DFT results

CdCuSi2P4 in I-4 by DFT-LDA -> formation energy -0.14 eV/atom
In$_{7}$N$_{2}$P$_{3}$As$_{2}$ in #8 by MACE-MPA-0 (machine-learned potential) -> formation energy -0.07 eV/atom
BiSnPt$_{2}$(11$\bar{2}$0) slab in #187, t$_{film}$ = 8.5 Å by HSE12s (remark: doubtful) -> density of states within about 0.2 eV of the Fermi level 0.476 states/eV per atom
pyrite-type PbO2 in Pa-3, Nb substituting for Pb, 1 in 16 by r2SCAN+rVV10 -> substitution energy -6.99 eV
InNa$_{4}$Br$_{5}$(100) slab in #87, t$_{film}$ = 14.4 Å by DFT-LDA -> ionization energy 4.62 eV
AuBa$_{2}$O$_{2}$Cl in #166, I dopant on a Cl site, 1 out of 7 by DD-RSH-CAM -> calculated widest gap near the Fermi level 5.121 eV, calculated gap between filled and empty levels 5.121 eV
W$_{4}$V$_{5}$ in #139 by PET-MAD-S 1.6 (machine-learned potential) -> formation energy -0.11 eV/atom
CaCrMoO6 in Cm by r2SCAN meta-GGA (remark: doubtful) -> formation energy -2.36 eV/atom
TiMoSe4 in Cm, sheet, 3 layers by DFT-LDA -> density of states within about 0.2 eV of the Fermi level 0.581 states/eV per atom
BiMnCuSe$_{3}$(010) slab in #11, t$_{film}$ = 3.9 Å by DFT (PBEsol) (remark: not the ground state) -> largest spin moment on one atom 4.138 μB
Hf2NbCN2 in I4mm, (110) surface, 9.0 Å film by HSE06 hybrid DFT -> calculated band gap 0.00 eV
Al$_{2}$Mo$_{2}$V$_{3}$Nb in #5 by r2SCAN meta-GGA -> volume 14.8 Å³/atom